{"compound": "Ga3In2P3Sb2", "space_group": "R3m, no. 160", "method": "PET-OMAD-S (machine-learned potential)", "frequency of the lowest Γ-point optical mode (negative values denote imaginary frequencies) [cm-1]": 27.67}